## tetragonal Ta4CoAs (I422)
r2SCAN meta-GGA results
stiffness matrix element C11: 392 GPa
stiffness matrix element C12: 161 GPa
stiffness matrix element C13: 131 GPa
stiffness matrix element C33: 401 GPa
stiffness matrix element C44: 127 GPa
stiffness matrix element C66: 135 GPa

## tetragonal Pt4Zn3Ga (I4/mmm)
r2SCAN meta-GGA results
stiffness matrix element C11: 283 GPa
stiffness matrix element C12: 171 GPa
stiffness matrix element C13: 157 GPa
stiffness matrix element C33: 261 GPa
stiffness matrix element C44: 73.9 GPa
stiffness matrix element C66: 122 GPa